At the r2SCAN level, Ti2Ir3Zn (P4/mmm) shows a 3d-projected electron count per Ti site in the occupied bands of 2.8, a titanium 3d band centre (filled states only, Fermi level at zero) of -3.20 eV, a 5d-projected electron count per Ir site in the occupied bands of 8.1, an iridium 5d band centre (filled states only, Fermi level at zero) of -3.46 eV, a 3d-projected electron count per Zn site in the occupied bands of 10 and a zinc 3d band centre (filled states only, Fermi level at zero) of -7.39 eV.